{"formula": "Gd6Ga2CO", "sg": "Fm-3m", "xc": "DFT (PBEsol)", "remark": "doubtful: the cell and its end members may not have kept one structure", "mixing enthalpy with respect to Pm-3m Gd3GaO and Pm-3m Gd3GaC [meV/atom]": -39.40}